First-principles data

compound & case & method & remark & result \\
\hline
amorphous Si$_{36}$N$_{22}$C$_{28}$H$_{54}$ (SiCN:H, [H] = 39 at.%) & reaction Si-CH3 + H2 → Si-H + CH4 of one molecule with one Si-CH3 bond, at one 1.88 Å bond picked as typical, with the attacked Si bonded to 4 C, and the leaving C to 3 H and 1 Si at angles of 107°, 113° and 115° to the bond, at the transition state & r2SCAN+rVV10 & the glass is a bond-switching model; other bonds change too & q$_{Bader}$(attacked Si) 2.79 e; Bader charge on the leaving C atom -0.49 e; Bader charge on the attacking H atom of the molecule -0.46 e; Bader charge on the transferred H atom 0.09 e \\
porous organosilicate glass (SiCOH) with two methyl groups to three Si (modelled as Si27C18O45H54) & reaction Si-CH3 + HCl → Si-Cl + CH4 of one molecule with one Si-CH3 bond, at one 1.84 Å bond picked for a low product, with the attacked Si bonded to 3 O and 1 C, and the leaving C to 3 H and 1 Si at angles of 110°, 111° and 111° to the bond, before the molecule comes & r2SCAN+rVV10 & the glass is a bond-switching model & q$_{Bader}$(attacked Si) 3.16 e; Bader charge on the leaving C atom -0.74 e \\